{"compound": "Co2O3", "space_group": "C2/c", "method": "r2SCAN+U+rVV10", "E_exfol [meV Å⁻²]": 21.2}
{"compound": "MgGaS2Cl", "space_group": "#160", "method": "r2SCAN+rVV10", "E_exfol [meV Å⁻²]": 16.0}
{"compound": "Ti14V8SiCH3Se42", "space_group": "#146", "method": "r2SCAN+rVV10", "E_exfol [meV Å⁻²]": 8.0}
{"compound": "Ta5S8", "space_group": "#12", "method": "r2SCAN+rVV10", "E_exfol [meV Å⁻²]": 27.0}
{"compound": "Cu(NO3)2", "space_group": "P21/c", "method": "r2SCAN+U+rVV10", "E_exfol [meV Å⁻²]": 21.2, "exfoliation energy per unit area without the van der Waals term [meV Å⁻²]": 8.4}
{"compound": "Sc2TaS6", "space_group": "R-3", "method": "r2SCAN+D4", "E_exfol [meV Å⁻²]": 21.5, "exfoliation energy per unit area without the van der Waals term [meV Å⁻²]": 9.6}
{"compound": "GaSeBr", "space_group": "#156", "method": "r2SCAN+D4", "E_exfol [meV Å⁻²]": 13.8}
{"compound": "ZrCl4", "space_group": "#18", "method": "r2SCAN+rVV10", "E_exfol [meV Å⁻²]": 13.2}
{"compound": "Al5Ta24Se49", "space_group": "#6", "method": "r2SCAN+D4", "E_exfol [meV Å⁻²]": 6.9}
{"compound": "TaNb8C3P5SBr", "space_group": "#156", "method": "r2SCAN+D4", "E_exfol [meV Å⁻²]": 28.6, "exfoliation energy per unit area without the van der Waals term [meV Å⁻²]": 13.8}
{"compound": "Ba2GdO3I", "space_group": "P4/nmm", "method": "r2SCAN+rVV10", "E_exfol [meV Å⁻²]": 18.9, "exfoliation energy per unit area without the van der Waals term [meV Å⁻²]": 4.4}
{"compound": "CsNaO", "space_group": "R-3m", "method": "r2SCAN+rVV10", "E_exfol [meV Å⁻²]": 13.0}
{"compound": "GaGe2Si15Te2", "space_group": "#12", "method": "r2SCAN+D4", "E_exfol [meV Å⁻²]": 15.3}
{"compound": "BiSbO2S", "space_group": "#11", "method": "r2SCAN+D4", "E_exfol [meV Å⁻²]": 20.1}
{"compound": "Na2Sc3Te4", "space_group": "#164", "method": "r2SCAN+rVV10", "E_exfol [meV Å⁻²]": 38.3, "exfoliation energy per unit area without the van der Waals term [meV Å⁻²]": 32.2}
{"compound": "WTe2", "space_group": "Pmn21", "method": "r2SCAN+rVV10", "E_exfol [meV Å⁻²]": 20.8, "exfoliation energy per unit area without the van der Waals term [meV Å⁻²]": 3.6}